Formula	Symmetry	Case	Theory	Remark	Result
BiSb5Se6Te3	P1	neutral Te vacancy (next to 1 Bi and 5 Sb), 30-atom cell, from the pure elements	r2SCAN+D4	doubtful: it includes the strain energy of another functional's geometry	formation energy 1.4 eV
monoclinic V₂Sn₃Te₁₀	C2/m	-	GGA-PBEsol	-	enthalpy of formation -0.2 eV/atom
tetragonal Y₂RhAl₄Ge₂	I4/mmm	-	GGA-PBEsol	-	compression modulus 98 GPa
zircon-type scandium arsenate	-	-	HSE	-	enthalpy of formation -2.4 eV/atom